First-principles data

trigonal Bi2Ge2Te5 (P3m1, trigonal), NSP calculation / r2SCAN+D4 / calculated Eg (direct): 0.84 eV